compound & case & method & H→D isotope shift of the defect's harmonic vibrational frequency [cm^-1] & harmonic frequency ratio r = ω(H)/ω(D) for deuterium substitution of the defect's hydrogen \\
\hline
cubic yttrium sesquioxide & (H_{i} + Zr_{Y}) complex, charge -1, C1 symmetry, local vibrational mode: the 3rd highest of 3 & DFT (r2SCAN) & -252.8 & 1.361 \\